r2SCAN+rVV10 gives MgMnSe2 (space group P-4m2) (remark: without LO-TO splitting) a highest zone-center phonon frequency of 297 cm⁻¹.
DFT (r2SCAN) gives wurtzite-derived ZnSiN2 (remark: without LO-TO splitting) a highest zone-center phonon frequency of 946 cm⁻¹.
r2SCAN+rVV10 gives vacancy-ordered double perovskite K2TiCl6 (remark: has imaginary modes; without LO-TO splitting) a highest zone-center phonon frequency of 340 cm⁻¹.
DFT (r2SCAN) predicts that Bi2MgO4 (space group P4_2/mbc) (remark: without LO-TO splitting) has a highest zone-center phonon frequency of 703 cm⁻¹.
DFT (r2SCAN) gives ErBO3 (space group C2/c) (remark: without LO-TO splitting) a highest zone-center phonon frequency of 1220 cm⁻¹.
r2SCAN+rVV10 predicts that ferroelectric Sn2P2S6 (remark: without LO-TO splitting) has a highest zone-center phonon frequency of 601 cm⁻¹.
DFT (r2SCAN) predicts that half-Heusler TiFeSb (remark: without LO-TO splitting) has a highest zone-center phonon frequency of 261 cm⁻¹.
r2SCAN+rVV10 predicts that Ag2CdGeTe3Se (space group Cm) (remark: without LO-TO splitting) has a highest zone-center phonon frequency of 245 cm⁻¹.
r2SCAN+rVV10 gives Ca4BiNTe (space group Cmcm) (remark: without LO-TO splitting) a highest zone-center phonon frequency of 456 cm⁻¹.
DFT (r2SCAN) gives La2MgO2Se2 (space group P-4m2) (remark: without LO-TO splitting) a highest zone-center phonon frequency of 482 cm⁻¹.
r2SCAN+rVV10 gives BaSrAgSb (space group F-43m) (remark: without LO-TO splitting) a highest zone-center phonon frequency of 104 cm⁻¹.
DFT (r2SCAN) gives Nb3AlC2 (space group P6_3/mmc) (remark: without LO-TO splitting) a highest zone-center phonon frequency of 637 cm⁻¹.
r2SCAN+U predicts that Mn3O2(BO3) (space group Pbam) (remark: without LO-TO splitting) has a highest zone-center phonon frequency of 1296 cm⁻¹.
r2SCAN+rVV10 gives TlCu(CO3)(OH) (space group P6_3/m) (remark: without LO-TO splitting) a highest zone-center phonon frequency of 3767 cm⁻¹.
DFT (r2SCAN) predicts that La4Pb3 (space group I-43d) (remark: without LO-TO splitting) has a highest zone-center phonon frequency of 116 cm⁻¹.
r2SCAN+rVV10 predicts that tetragonal TlSe (space group I4/mcm) (remark: without LO-TO splitting) has a highest zone-center phonon frequency of 197 cm⁻¹.